| Formula | System | Functional | Remark | Polarization switching barrier [meV per formula unit] |
|---|---|---|---|---|
| polar orthorhombic (Pca21) HfO2 with Be on 3.12% of the cation sites and compensating vacancies on 1.56% of the O sites | (001) film at 0% biaxial strain, one quasi-random Hf31BeO63 cell, lowest unconstrained path found for polarization reversal in 32 formula units | PBEsol | not checked against measurements | 43.9 |